Calculated properties

- SrTiPt<sub>2</sub>Ga (I-4m2), -0.5% biaxial strain in the (001) plane: PBEsol near-Fermi-level density of states (DOS, window half-width ≈ 0.2 eV) 0.983 states/eV per atom, energy difference ΔE with respect to the unstrained lattice 0.305 meV atom⁻¹, half-trace of the in-plane stress tensor (compression negative) -0.623 GPa
- Cd<sub>2</sub>Hg<sub>2</sub>ZnS<sub>5</sub> (R3m), +1.5% biaxial strain in the (0001) plane: r2SCAN volume per atom 25 Å3/atom
- Fe<sub>3</sub>GaSi<sub>2</sub> (P6/mmm), +0.8% biaxial strain in the (0001) plane: HSE03 magnetic moment per atom 0.0 μ_B/atom
- C15 Laves phase TaV<sub>2</sub>, -3% uniaxial strain along [110]: HISS lowest optical-branch frequency at the BZ center (negative for an imaginary mode) 111.8 cm-1